DFT results

## indium zinc oxide (amorphous, 2 In per 1 Zn), O atom (of a hydroxyl; neighbours Zn at 2.02 Å (which has 4 O), Zn at 2.09 Å (4 O), In at 2.33 Å (6 O); H at 0.967 Å; 0.97 Å from the defect) at interstitial H (charge +1; as a hydroxyl; nearest metals Zn at 2.4 Å, Zn at 2.5 Å, Zn at 2.5 Å, In at 2.8 Å and Zn at 2.9 Å), 1 eV broadening, energies calibrated against the measured ZnO peak
r2SCAN with half a core hole results
remark: not checked against measurements; a learned potential made the glass
absorption cross-section at the only O K-edge peak: 1.30 Mb

## indium gallium oxide (amorphous, 1 In per 5 Ga), O atom (neighbours Ga at 1.84 Å (which has 4 O), Ga at 1.87 Å (5 O), In at 2.39 Å (6 O)), defect-free quenched configuration #2, spectral broadening 1 eV, measured ZnO peak used as the energy calibration standard
r2SCAN with a full core hole results
remark: not checked against measurements; a learned potential made the glass
peak absorption cross section at the oxygen K edge (1st peak out of 2): 1.13 Mb
O K-edge absorption cross section at the 2nd of 2 peaks: 1.05 Mb